crystal; symmetry; theory; formation energy from the elements [eV atom⁻¹]
AgCo; P-6m2; PBEsol; 0.46
LiLa4CrO8; Cmmm; PBE+U; -3.40
monoclinic Y6GaAlN8; #12; r2SCAN; -1.55
cubic Ti4Ge3C; #215; PET-MAD-S 1.6 (machine-learned potential); 0.15